A neutral interstitial Xe atom ($\mathrm{Xe_{i}}$) in α-Bi$_2$SeO$_5$ in Aem2, #39 (vs. pure elements, 32 atoms/cell) was studied in r2SCAN+D3(BJ), where its defect formation enthalpy ΔH$_f$ equals 3.73 eV.
A (110) slab of PdCu$_4$Zn$_5$ (film thickness ~8 Å) was studied in DFT-HSE06, where its workfunction equals 4.60 eV.
The (110) surface of Ti2TaRh3 in P4/mmm (6.2 Å film) was studied in BEEF-vdW, where its DOS within ~0.2 eV of E$_F$ equals 0.849 states/eV per atom.
Within HISS, Pt on the Ir site ($\mathrm{Pt_{Ir}}$) (site 1 of 4) in Sc$_2$HfIr$_9$ in P4/mmm, #123 (1/18 substitution) is found to have a DOS within ~0.4 eV of E$_F$ of 0.581 states/eV per atom.